* Ba4SiGeO8 (Pmn21): r2SCAN-L (remark: doubtful) harmonic average of the effective mass of holes over crystal directions 3.651 m0
* SrYAgSSe$_2$ (Cmcm, No. 63): r²SCAN harmonic average of the effective mass of holes over crystal directions 0.526 m0
* SrCaMgP2 (Cmc21): HISS harmonic average of the effective mass of holes over crystal directions 0.499 m0
* CaMgAsH (P4/nmm, No. 129): LDA (VWN) harmonic average of the effective mass of holes over crystal directions 0.623 m0
* Cd$_2$Mg$_2$SSe$_3$ (P3m1, No. 156): LDA harmonic average of the effective mass of holes over crystal directions 0.365 m0, modulus of rigidity (Hill average) 16.01 GPa, isotropic Young's modulus in the Voigt–Reuss–Hill (VRH) scheme 43.86 GPa, elastic stiffness coefficient c$_{11}$ 79.46 GPa, elastic stiffness coefficient c$_{12}$ 48.50 GPa
* FrLaO$_2$ (P6$_3$/mmc, No. 194): HSE06 (remark: doubtful) harmonic average of the effective mass of holes over crystal directions 1.139 m0
* KTlS$_5$ (Cm, No. 8): LDA harmonic average of the effective mass of holes over crystal directions 1.189 m0, modulus of rigidity (Hill average) 10.66 GPa, isotropic Young's modulus in the Voigt–Reuss–Hill (VRH) scheme 27.07 GPa, Poisson's ratio (Voigt–Reuss–Hill average) 0.269, longitudinal wave velocity of the polycrystalline aggregate 2.903 km/s
* LiIrBiAsO$_6$ (R3, No. 146): HSE06 (remark: doubtful) harmonic average of the effective mass of holes over crystal directions 3.259 m0
* SnGe$_3$S$_2$Se$_2$ (R3m, No. 160): r²SCAN (remark: doubtful: it relaxed to a cell whose proportions differ from the given one's by over 8%) harmonic average of the effective mass of holes over crystal directions 0.355 m0, modulus of rigidity (Hill average) 18.02 GPa, isotropic Young's modulus in the Voigt–Reuss–Hill (VRH) scheme 44.71 GPa, elastic stiffness coefficient c$_{11}$ 88.73 GPa, elastic stiffness coefficient c$_{12}$ 27.96 GPa
* CaMgS$_2$ (P4/mmm, No. 123): r2SCAN+D4 harmonic average of the effective mass of holes over crystal directions 0.493 m0
* spinel ZnSc$_2$O$_4$: PBEsol harmonic average of the effective mass of holes over crystal directions 0.937 m0, modulus of rigidity (Hill average) 76.96 GPa, isotropic Young's modulus in the Voigt–Reuss–Hill (VRH) scheme 199.3 GPa, elastic stiffness coefficient c$_{11}$ 241.6 GPa, elastic stiffness coefficient c$_{12}$ 122.0 GPa
* BeSiAs$_2$ (Pna2$_1$, No. 33): r²SCAN harmonic average of the effective mass of holes over crystal directions 0.293 m0
* Zn2Hf2SO5 (P1): PBEsol (remark: doubtful) harmonic average of the effective mass of holes over crystal directions 1.327 m0
* Cs2Ag2Cd2Te3Se (C2): r2SCAN+D3(BJ)-ATM (remark: doubtful) harmonic average of the effective mass of holes over crystal directions 0.493 m0
* Sb$_2$N$_2$TeSe (P$\bar{1}$, No. 2): BEEF-vdW (remark: doubtful: it relaxed to a cell whose proportions differ from the given one's by over 8%) harmonic average of the effective mass of holes over crystal directions 0.373 m0
* Li$_2$TlGaTe$_4$ (I$\bar{4}$, No. 82): SCAN+rVV10 harmonic average of the effective mass of holes over crystal directions 0.381 m0
* InGa$_4$Sb$_5$ (Imm2, No. 44): r2SCAN+D3(BJ) (remark: doubtful: the gap is so narrow that the bands may be inverted) harmonic average of the effective mass of holes over crystal directions 0.044 m0
* BaSe$_2$Te (Cc, No. 9): LDA (remark: doubtful: it relaxed to a cell whose proportions differ from the given one's by over 8%) harmonic average of the effective mass of holes over crystal directions 0.702 m0
* tetragonal Ag2BeS4Si (I-4, No. 82): TASK harmonic average of the effective mass of holes over crystal directions 0.998 m0
* In$_2$Al$_3$GaAs$_4$P$_2$ (Cm, No. 8): r²SCAN harmonic average of the effective mass of holes over crystal directions 0.217 m0, InAl$_2$As$_2$P–InGa$_2$As$_2$P mixing energy (P3m1 endmembers as reference) -2.387 meV per atom
* BeHgCd$_2$S$_4$ (R3m, No. 160): r2SCAN-L harmonic average of the effective mass of holes over crystal directions 0.395 m0
* Mg2ZrO4 (Pbam): PBEsol harmonic average of the effective mass of holes over crystal directions 0.894 m0, modulus of rigidity (Hill average) 77.52 GPa, isotropic Young's modulus in the Voigt–Reuss–Hill (VRH) scheme 196.5 GPa, Poisson's ratio (Voigt–Reuss–Hill average) 0.268, longitudinal wave velocity of the polycrystalline aggregate 7.594 km/s
* Pt$_4$Se$_3$S (I$\bar{4}$2m, No. 121): r2SCAN+rVV10 (remark: doubtful) harmonic average of the effective mass of holes over crystal directions 0.629 m0
* Al$_2$PAs (R3m, No. 160): PBEsol harmonic average of the effective mass of holes over crystal directions 0.280 m0, modulus of rigidity (Hill average) 42.71 GPa, isotropic Young's modulus in the Voigt–Reuss–Hill (VRH) scheme 108.6 GPa, elastic stiffness coefficient c$_{11}$ 144.5 GPa, elastic stiffness coefficient c$_{12}$ 51.10 GPa